Simulation summary

Q: What does transition-state theory on rev-vdW-DF2//r²SCAN+rVV10 give for the reaction Hf(NO3)4 → HfN4O12* (with its ring open) at a full inhibitor layer of acetic acid (bound by AcOH → C2H3O2* + ½ H2; 7.4 per nm²), less one molecule per cell, on clean W(110) (lateral cell area 1.48 nm², under 10 Pa of gas) (remark: not checked against measurements; a higher saddle may lie on the way; an unconfirmed saddle; the inhibitors move aside, over an unknown barrier; with estimated vibrations)?
A: The log10 of the reverse rate constant in s⁻¹ at 250 °C is 1.4 and the log10 of the reaction probability per impingement at T = 250 °C is 0.0.

Task: estimate the transition-state theory on ωB97M-V//r²SCAN+rVV10 result for the reaction [C4H9O3P]H* + Hf(OtBu)4 → [C4H9O3P]Hf(OtBu)3* + tBuOH (Hf(OtBu)4 = tetrakis(tert-butoxo)hafnium) at a full inhibitor layer of butylphosphonic acid (bound by BuPO3H2 + OH* → PC4H10O3* + H2O; 3.3 per nm²), less one molecule per cell, on amorphous HfO2 with 6.7 OH per nm² (1.19 nm² cell, gas at 10 Pa) (remark: not checked against measurements; one patch of a glass that a learned potential made; other bonds change too; with estimated vibrations).
Answer: log10 of the reverse rate constant in s⁻¹ at 250 °C 7.2, E_a for desorption of the gaseous product (Arrhenius, 250 °C) 0.78 eV and common logarithm of k_des in s⁻¹ for the volatile product at 250 °C 11.6

Task: estimate the transition-state theory on optB88-vdW//r²SCAN+rVV10 result for the reaction [C6H13S]* + Ru(tmm)(CO)3 → [C6H13S]Ru(tmm)(CO)2* + CO (Ru(tmm)(CO)3 = tricarbonyl(trimethylenemethane)ruthenium) at a full inhibitor layer of hexanethiol (bound by HexSH → C6H13S* + ½ H2; 5.7 per nm²) on clean Ru(0001) (lateral cell area 1.57 nm², under 10 Pa of gas) (remark: not checked against measurements; a higher saddle may lie on the way; a spectator ligand has slipped on or left its metal; from a constrained structure, not a true saddle; with estimated vibrations).
Answer: log10 of the reverse rate constant in s⁻¹ at 250 °C -1.8

Q: What does transition-state theory on r²SCAN+rVV10 give for the reaction [C4H9O3P]H* + MoOCl4 → [C4H9O3P]MoOCl3* + HCl at a full inhibitor layer of butylphosphonic acid (bound by BuPO3H2 → PC4H10O3* + ½ H2; 5.6 per nm²), less one molecule per cell, on bare (100) face of TiN (lateral cell area 1.78 nm², under 10 Pa of gas) (remark: not checked against measurements; each molecule is taken to wait as the bound ion; with estimated vibrations)?
A: The log10 of the reverse rate constant in s⁻¹ at 400 °C is 3.8 and the log10 of the reaction probability per impingement at T = 400 °C is -0.1.